Calculations on AlInGa2O6 (space group R3) with MACE-MPA-0 (machine-learned potential) yield an elastic constant C44 of 73.66 GPa, a max. Γ phonon freq. (computed cell) of 650.1 cm^-1, a ΔE_mix vs. R3 AlGa3O6 and R3 AlIn3O6 of 11.63 meV atom⁻¹, a polycrystalline Poisson's ratio ν (Hill average) of 0.300, an aggregate compressional wave velocity VP of 7.002 km s⁻¹ and a polycrystalline transverse sound velocity of 3.745 km s⁻¹.